Computed values

Formula & System & Functional & Remark & Electronic reaction energy [eV] & Reaction free energy with each gas at 1 bar (200 °C) [eV] & Reaction free energy with each gas at 1 bar (300 °C) [eV] & Reaction free energy with each gas at 1 bar (400 °C) [eV] \\
\hline
reaction Ni(CH2CHCH2)2(g) + 3 Al(CH3)3(g) → NiAl(s) + 2 Al(CH2CHCH2)(CH3)2(g) + 5/4 C2H4(g) + 5/2 CH4(g) & - & r2SCAN+rVV10//rev-vdW-DF2 & this method missed its lab check, putting depositions too far uphill & -2.59 & -3.15 & -3.27 & -3.40 \\
the reaction Rh(acac)(CO)2(g) + 9/2 chd(g) → Rh(s) + 9/2 C6H6(g) + 4 CO(g) + 2 H2(g) + 3 CH4(g) & acac: acetylacetonate, chd: 1,3-cyclohexadiene & optB88-vdW//rev-vdW-DF2 & this method missed its lab check, putting depositions too far uphill & 0.16 & -5.76 & -6.81 & -7.86 \\
reaction 1/2 [Cu(iPr-amd)]2(g) + 1/2 AlH3(N(CH3)3)(g) → Cu(s) + 1/2 AlH2(iPr-amd)(g) + 1/2 HiPr-amd(g) + 1/2 N(CH3)3(g) & HiPr-amd: N,N'-diisopropylacetamidine, iPr-amd: N,N'-diisopropylacetamidinate & RPBE//rev-vdW-DF2 & this method missed its lab check, putting depositions too far uphill & -1.11 & -1.57 & -1.67 & -1.77 \\
the reaction 3/2 HfSi(s) + SiH3Cl(g) → 5/4 HfSi2(s) + 1/4 HfCl4(g) + 3/2 H2(g) & - & RPBE//rev-vdW-DF2 & this method missed its lab check, putting depositions too far uphill & -0.34 & -0.72 & -0.79 & -0.86 \\
WCl6(g) + 6 HI(g) → W(s) + 3 I2(g) + 6 HCl(g) & - & optB88-vdW//rev-vdW-DF2 & this method missed its lab check, putting depositions too far uphill & 1.55 & 0.34 & 0.07 & -0.20 \\
the reaction Co(acac)2(g) + 16 H2O(g) → Co(s) + 10 CO2(g) + 23 H2(g) & acac: acetylacetonate & rev-vdW-DF2 & this method missed its lab check, putting depositions too far uphill & 8.45 & -4.22 & -5.98 & -7.81 \\
reaction Ti(C6H6)2(g) + 2 SiH4(g) → TiSi2(s) + C6H6(g) + 3 C2H4(g) + H2(g) & - & r2SCAN+rVV10//rev-vdW-DF2 & this method missed its lab check, putting depositions too far uphill & -1.23 & -2.38 & -2.68 & -2.98 \\
Ni(CO)4(g) + 9 AlH(CH3)2(g) = NiAl3(s) + 6 Al(CH3)3(g) + 4 CO(g) + (9/2) H2(g) & - & optB88-vdW//rev-vdW-DF2 & this method missed its lab check, putting depositions too far uphill & -2.53 & -4.40 & -4.80 & -5.18 \\
the reaction Ni(iPr-amd)2(g) + 2 SiH4(g) → NiSi2(s) + 2 CH3CH(CH3)NCHCH3(g) + 2 CH3CHCH2(g) + H2(g) + 2 NH3(g) & iPr-amd: N,N'-diisopropylacetamidinate & rev-vdW-DF2 & this method missed its lab check, putting depositions too far uphill & -1.72 & -4.85 & -5.52 & -6.18 \\
reaction 31 Ni(CH2CHCH2)2(g) + 6 Si2Cl6(g) + 18 H2(g) → Ni31Si12(s) + 31 CH3CHCH2(g) + 31 CH2CCH2(g) + 36 HCl(g) & - & RPBE//rev-vdW-DF2 & this method missed its lab check, putting depositions too far uphill & 7.97 & -29.34 & -36.69 & -43.93 \\
reaction Ru(chd)(CO)3(g) + 4/3 O3(g) → Ru(s) + C6H6(g) + 3 CO2(g) + H2O(g) & chd: 1,3-cyclohexadiene & RPBE//rev-vdW-DF2 & this method missed its lab check, putting depositions too far uphill & -11.35 & -12.89 & -13.21 & -13.53 \\
the reaction 3 HfF4(g) + 4 NH3(g) → Hf3N4(s) + 12 HF(g) & - & optB88-vdW//rev-vdW-DF2 & this method missed its lab check, putting depositions too far uphill & 10.98 & 8.08 & 7.56 & 7.03 \\